First-principles data

Compound	Case	Method	Remark	G(TS3, Ga-As breaking) − ΣG(isolated reactants) at 25 °C [kJ/mol]
reaction of HF with Ga(OH)2(H2O)–AsH2 (model compound for GaAs) that cleaves the Ga–As linkage in aqueous solution	plus 4 explicit H2O, etchant conc. 1 M, route beginning with attachment of the incoming group to the metal	LC-ωPBE-D3(BJ)/SMD//B3LYP-D4	this method missed its lab check; in ωB97M-V/SMD it lies below a neighboring minimum, so is no barrier from that side; includes the metal's uptake of water; the metal may hold too few waters	0.0